Simulation summary

InI [Cmcm, No. 63], start: r²SCAN by G₀W₀@r2SCAN => min. E_g^dir (G0W0, r2SCAN start) 2.00 eV, ΔE_g (direct minus fundamental, G0W0 from r²SCAN) 0.08 eV
BiB2Se6 [P-1, No. 2] by r2SCAN+rVV10 => V/N 27 Å³/atom